We ran HSE06 ΔSCF on r2SCAN+rVV10 geometries on an N atom (in C4H12HfN2; bonded to 2 C and Hf; one of 2 alike) of the adsorbed product of the step N-H* + N-Hf(NMe2)3* → (N)2Hf(NMe2)2* + HNMe2 (earlier: Hf(NMe2)4 binds at N-H and loses NMe2 as HNMe2) on β-Si3N4 (0001) facet functionalized with NH2 at 6.0/nm² and NH at 6.0/nm² (coverage 0.67 × 10¹⁴ cm⁻²) (remark: its lab check passed, but had no case like this; the product may have lower forms) and found that its core-level N 1s binding energy (from the vacuum level of the adsorbate-free surface, calibrated to one measured line) is 401.65 eV and its core-level N 1s binding-energy shift (relative to the substrate's own line) is 1.21 eV.
When an N atom (bonded to 2 H and N) of intact adsorbed N2H4 on dried amorphous SiO2, with strained, exposed Si and 1.4 free OH per nm² (coverage 0.69 per nm²) is calculated with HSE06 ΔSCF on r2SCAN+rVV10 geometries (remark: its lab check passed, but had no case like this; one small patch, and a learned potential made the glass; the surface is metastable, as it has a lower form), the core-level N 1s binding energy (from the vacuum level of the adsorbate-free surface, calibrated to one measured line) is 407.13 eV.